Simulation summary

| Crystal | Symmetry | Theory | Formation energy [eV per atom] |
|---|---|---|---|
| GaSb2Te2Cl4 | P-1 | r2SCAN+rVV10 | -0.84 |
| MnDyKSe3 | Cmcm | r2SCAN+rVV10 | -1.66 |
| LiAc3V2O9 | C2 | r2SCAN+U | -3.23 |
| FeMgF5 | C2/c | r2SCAN+U | -3.10 |